First-principles data

AM05 predicts that W₃Al₂ in #12 (on the lattice of Ti2W3) has a density of states within about 0.2 eV of the Fermi energy of 0.400 states/eV per atom.
PBE0 gives PbGePAs in #160 (at 2 GPa) a computed minimum direct band gap of 1.804 eV.
mBJ predicts that alpha-Sr₃P₂O₈ in #166 (+1.6% biaxial strain in the (0001) plane, other dimensions held) has a reciprocal of the direction-averaged inverse hole effective mass of 2.507 m₀.
DFT (PBEsol) gives Ru₂PbBaO₆ in #125 a mass per unit volume of 8.639 g/cm3, a mean nearest-neighbour distance of 2.110 Å, a cell parameter a of 5.589 Å and a cell parameter along the c axis of 7.908 Å.
WC predicts that W2MoO9 in Cmmm (+1% biaxial strain in the (010) plane) has a computed band-gap energy of 0.23 eV.
DFT (PBE) gives ordered MgSe₀.₇₅S₀.₂₅ in #221 (+3.6% shear strain between [001] and [110]) a lowest optical phonon frequency at Γ (imaginary shown as negative) of 78.33 cm⁻¹, a one-third of the trace of the high-frequency dielectric tensor of 6.257 and a mean long-wavelength refractive index of 2.501.
MACE-MPA-0 (machine-learned potential) gives Al₈MoTi₃ in #44 (-1.5% biaxial strain in the (001) plane) a strain energy per atom of 4.772 meV/atom and an avg. in-plane stress (+ = tension) of -3.387 GPa.
DFT (PBEsol) predicts that Cs2SnBr3I3 in Fmm2 (+1.5% shear strain between [001] and [010]) (remark: doubtful: the gap is so narrow that the bands may be inverted) has a reciprocal of the direction-averaged inverse hole effective mass of 0.628 m₀.